Computed values

monoclinic GeSi$_2$ in No. 8, uniaxial [100] strain of -2%; GGA-PBE; theoretical min. direct gap: 0.476 eV
rhombohedral Fe$_3$Co$_3$S$_8$ in No. 166; GGA-PBE; density of states within about 0.4 eV of the Fermi energy: 0.824 states/eV per atom; spin polarisation in the vicinity of the Fermi level: -22.43 %; maximum spin magnetic moment on a single atom: 1.487 μB